Computed values

DFT (LDA) run on ReTaB (Fmmm) (remark: doubtful: it includes the strain energy of another functional's geometry) finished: enthalpy of formation = -0.4 eV atom⁻¹
DFT-PBEsol run on NbSiC2 (P3m1) finished: enthalpy of formation = 0.1 eV atom⁻¹
DFT-PBE run on Pb3S2Se (Cmmm) finished: enthalpy of formation = -0.5 eV atom⁻¹
DFT (LDA) run on BiReO4 (Cmcm) finished: enthalpy of formation = -1.8 eV atom⁻¹
SCAN run on Ta3MoO6 (R3) (remark: doubtful: it includes the strain energy of another functional's geometry) finished: enthalpy of formation = -2.2 eV atom⁻¹
MACE-MPA-0 (machine-learned potential) run on Nb2Si3C5 (R3m) finished: enthalpy of formation = -0.1 eV atom⁻¹
DFT-PBEsol run on ordered In0.5Al0.5P0.75As0.25 (R3m) finished: enthalpy of formation = -0.3 eV atom⁻¹
PET-OMAD-S (machine-learned potential) run on NbTa2N3 (P-62m) finished: enthalpy of formation = -1.3 eV atom⁻¹
PBE+SOC run on InTi2N (P63/mmc) (remark: doubtful: it includes the strain energy of another functional's geometry) finished: enthalpy of formation = -1.1 eV atom⁻¹
DFT-r2SCAN run on Zn4ScNaAs4 (P2/m) finished: enthalpy of formation = -0.6 eV atom⁻¹
DFT-PBE run on Ni3Au (R-3m) (remark: doubtful: it includes the strain energy of another functional's geometry) finished: enthalpy of formation = 0.2 eV atom⁻¹
PBE+D3 run on Cd3PAs (P-6m2) finished: enthalpy of formation = 0.0 eV atom⁻¹
DFT-PBE run on ordered ZrTa0.5Nb0.5N2 (P-6m2) finished: enthalpy of formation = -1.4 eV atom⁻¹
PET-OMat-S (machine-learned potential) run on ordered CaSe0.5Te0.5 (P-6m2) finished: enthalpy of formation = -1.8 eV atom⁻¹
DFT (LDA) run on Cu3NiPt2 (P-3m1) (remark: doubtful: it includes the strain energy of another functional's geometry) finished: enthalpy of formation = 0.0 eV atom⁻¹
WC run on TaPb2ScO6 (P4/mmm), Pmmm initial structure finished: enthalpy of formation = -2.6 eV atom⁻¹
DFT-r2SCAN run on ordered Sc0.75In0.25N (C2/m), C2/m ordered phase, 46% dissimilar pairs finished: enthalpy of formation = -1.6 eV atom⁻¹
PET-OMAD-S (machine-learned potential) run on GaZnPtBa (R3m) finished: enthalpy of formation = -0.6 eV atom⁻¹
PET-MAD-S 1.6 (machine-learned potential) run on HfBeSi (P63/mmc) finished: enthalpy of formation = -0.7 eV atom⁻¹
PET-OMat-S (machine-learned potential) run on Cu3Pt2 (R-3m) finished: enthalpy of formation = -0.1 eV atom⁻¹
DFT (LDA) run on PtVHfSe6 (P3m1) (remark: doubtful: it includes the strain energy of another functional's geometry) finished: enthalpy of formation = -0.8 eV atom⁻¹
r²SCAN+rVV10 run on V2TaMoP4 (P-6m2) (remark: doubtful: it includes the strain energy of another functional's geometry) finished: enthalpy of formation = -0.9 eV atom⁻¹
rev-vdW-DF2 run on ordered TiSi0.5Ge0.5 (P-6m2) (remark: doubtful: it includes the strain energy of another functional's geometry) finished: enthalpy of formation = -0.4 eV atom⁻¹
PW91 run on Cd2HgZn2S5 (Cm) (remark: doubtful: it includes the strain energy of another functional's geometry) finished: enthalpy of formation = -0.6 eV atom⁻¹